{"formula": "unsupported (011) nanosheet comprising 8 cationic layers of orthorhombic Pca21-HfO2", "case": "polar axis along c, 1 HF adsorbed on each surface per 37 Å² cell", "xc": "PBEsol on r²SCAN+rVV10 geometries", "remark": "not checked against measurements; includes the effect of the field from its faces' net charge; it may have no barrier to the lower form; rough, as the bare film leaves this phase; only metastable", "binding energy per adsorbed HF relative to the pristine film (negative for favorable binding) [eV]": -1.530}
{"formula": "unsupported (001) nanosheet comprising 3 cationic layers of orthorhombic Pca21-ZrO2", "case": "c-axis polarization, per 27 Å² cell: 1 extra OH⁻ on the positive side, 1 extra H⁺ on the negative side", "xc": "r²SCAN+rVV10", "remark": "not checked against measurements; rough, as the bare film leaves this phase", "adsorption energy ΔE_ads of H2O on the bare slab, normalized per pair of surface charges added (negative if stabilizing) [eV]": -0.945}